DFT results

According to r²SCAN+rVV10, the reaction OH* + Si(OH)(OtBu)3 → C12H27O4Si* + H2O (Si(OH)(OtBu)3 = tris(tert-butoxy)(hydroxy)silane) at a full inhibitor layer of (dimethylamino)trimethylsilane (bound by SiMe3(NMe2) + H* → SiC3H9* + C2H7N; 2.8 per nm²), less one molecule per cell, on amorphous SiO2 with 4.1 OH per nm² (1.45 nm² cell) (remark: one patch of a glass that a learned potential made; the slab has a lower form) has a shorter of the two reacting H-O distances at the TS of 1.14 Å, a longer reacting H-O distance at the transition state of 1.29 Å, a shorter of the two reacting Si-O distances at the TS of 1.80 Å and a longer reacting Si-O distance at the transition state of 1.90 Å.
According to optB88-vdW//r²SCAN+rVV10, bis(cyclopentadienyl)dimethylhafnium adsorbed on a full inhibitor layer of aniline (bound by aniline → C6H6N* + ½ H2; 1.9 per nm²), less one molecule per cell, on bare Ru(0001) slab (A = 1.57 nm² per cell) (remark: not checked against measurements) has a molecular adsorption energy (negative if bound) of -1.26 eV.
At the rev-vdW-DF2//r²SCAN+rVV10 level, the reaction MoO2Br* + H2 → MoHO2* + HBr on TiN(111) with 1 ML of O in the next N positions and H on 1/3 of the O, holding the O-MoO2Br* left by O-H* + MoO2Br2 → O-MoO2Br* + HBr (A = 0.93 nm² per cell) (remark: not checked against measurements; a structure isn't fully relaxed) shows a ΔE_rxn (separated reactants → adsorbed products) of 1.13 eV, a reaction energy from the separated reactants to the separated products of 1.43 eV and a desorption energy of the gaseous by-product of 0.30 eV.
According to r²SCAN+rVV10, the reaction Ru(tmm)(CO)3 → C7H5O3Ru* + H* (by C-H scission; Ru(tmm)(CO)3 = tricarbonyl(trimethylenemethane)ruthenium) at a full inhibitor layer of trimethoxy(propyl)silane (bound by Si(nPr)(OMe)3 → SiC6H15O3* + ½ H2; 1.4 per nm²), less one molecule per cell, on bare Co(0001) slab (A = 1.47 nm² per cell) (remark: other bonds change too) has an interatomic distance between the reacting carbon and cobalt atoms at the transition state of 1.92 Å.
According to HSE06-D3(BJ)//r²SCAN+rVV10, the reaction O-[C10H23Si]* + MoO2Cl2 → O-MoOCl2(O[C10H23Si])* at a full inhibitor layer of (dimethylamino)dimethyl(octyl)silane (bound by SiMe2(nOct)(NMe2) + H* → SiC10H23* + C2H7N; 2.7 per nm²) on a-Al2O3 with a surface OH coverage of 7.2 per nm² (A = 1.11 nm² per cell) (remark: not checked against measurements; one patch of a glass that a learned potential made; the slab has a lower form) has a ΔE_rxn (separated reactants → adsorbed products) of -1.10 eV.
According to r²SCAN+rVV10, H2 adsorbed on disordered RuO2 layer on Ru(0001), with 3.8 OH per nm² (a model of ruthenium's native oxide), carrying the product of O-H* + Mo(NMe2)4 → O-Mo(NMe2)3* + HNMe2 (A = 1.57 nm² per cell) (remark: not checked against measurements; one patch of a glass that a learned potential made; the precursor's own reaction is doubtful) has a molecular adsorption energy (negative if bound) of -0.09 eV.
At the optB88-vdW//r²SCAN+rVV10 level, the reaction Si3H8 → SiH(SiH3)2* + H* on Si0.5Ge0.5(100)-(2×1) slab with one Cl adsorbed on each atom of the surface dimers (A = 1.22 nm² per cell) (remark: not checked against measurements; one random arrangement of the alloy) shows a ΔE_rxn (separated reactants → adsorbed products) of 0.05 eV.
At the rev-vdW-DF2//r²SCAN+rVV10 level, the reaction Hf(NO3)4 → HfN4O12* (with its ring open) at a full inhibitor layer of aniline (bound by aniline → C6H6N* + ½ H2; 2.7 per nm²) on bare W(110) slab (A = 1.48 nm² per cell) (remark: not checked against measurements; the inhibitors move aside, over an unknown barrier) shows a ΔE_rxn (separated reactants → adsorbed products) of -4.54 eV.
At the transition-state theory on optB88-vdW//r²SCAN+rVV10 level, the reaction N-H* + MoOCl4 → N-MoOCl3* + HCl on Si(100)-(2×1), with one NH2 and one H on each dimer, and every NH2 on the same side of the row (1.18 nm² cell, gas at 10 Pa) (remark: r2SCAN+rVV10 missed its lab check on sticking probabilities; an electron probably moves on adsorption; the path was followed in a higher electronic state) shows an Arrhenius activation energy of the surface reaction starting from the adsorbed state at 250 °C of 0.58 eV and a common logarithm of the forward reaction rate coefficient (per second, from the adsorbed state) at 250 °C of 5.8.
At the transition-state theory on optB88-vdW//r²SCAN+rVV10 (no better than guessing on published processes) level, the initial uptake of (1-ethyl-1,4-cyclohexadiene)(ethylbenzene)ruthenium with no inhibitor on TiN(111) bearing a full monolayer of O on the next N sites, one third of them capped with H, vs. amorphous SiO2 at 4.1 OH/nm² (precursor partial pressure 10 Pa) (remark: r2SCAN+rVV10 missed its lab check on sticking probabilities; first steps on ideal surfaces, not a film's selectivity; one patch of a glass that a learned potential made; the limits are for a further step that takes 1 s or no time; the reference surface relaxed to a lower form; the slab has a lower form; this approach missed its lab check on selectivity; uptake on SiO2 is rough; uptake on oxidised TiN is rough) shows a lower end of the estimated range of log10 of the oxidised TiN versus SiO2 uptake-rate ratio at 150 °C of -5.4, a lower end of the estimated range of log10 of the oxidised TiN versus SiO2 uptake-rate ratio at 350 °C of -6.8, an upper bound of the log10 uptake-rate ratio of oxidised TiN to SiO2 at 150 °C of 0.9 and an upper bound of the log10 uptake-rate ratio of oxidised TiN to SiO2 at 350 °C of -1.0.
According to r²SCAN+rVV10, a full inhibitor layer of trimethoxy(propyl)silane (bound by Si(nPr)(OMe)3 + H* → SiC5H13O2* + CH4O) on wurtzite CoO(0001) with 5.7 bridging OH per nm² (a model of cobalt's native oxide) (1.40 nm² cell, 2.8 molecules per nm²) (remark: this method missed its lab check on layers' densities and losses) has a total reaction energy of the layer divided by its number of molecules of -1.00 eV.
According to r²SCAN+rVV10, pentakis(dimethylamido)tantalum adsorbed on clean distorted cubic-phase TaN(100) (A = 1.54 nm² per cell) (remark: the adsorbed molecule has a nearly broken bond; the ideal slab's distortion is peculiar to this cell) has a closest Ta···N contact, Ta of the molecule to N of the surface of 2.09 Å, a closest N···Ta contact, N of the molecule to Ta of the surface of 2.22 Å, a maximum relative elongation of the molecule's Ta–N bonds on adsorption of 23 % and an adsorbate net charge from Bader analysis of -0.29 e.